Calculated properties

According to PBEsol on HSE06 geometries, Al on Zr's site next to F on O's site in monoclinic ZrO2 in P21/c (charge +1, spin 1/2, on the O site with 3 Zr at a mean 2.09 Å, about C1 symmetry, nucleus: O with 1 Al at 1.93 Å and 3 Zr at 2.24 to 2.77 Å, 2.38 Å from the atom with the most spin) (remark: a lower, rearranged state exists) has a ¹⁷O A_iso of -22.7 MHz, a ¹⁷O dipolar hyperfine coupling T (A∥ = a_iso + 2T) of -34.5 MHz, an oxygen-17 quadrupole coupling constant (QCC) of -3.37 MHz and a local spin population from Voronoi analysis of 0.228 electrons.